Computed values

crystal	space group	case	theory	strain-induced change in total energy [meV atom⁻¹]	average in-plane stress (tensile positive) [GPa]
AlB3N4	P-4m2	+1.2% biaxial strain in the (001) plane	r²SCAN	3.987	8.069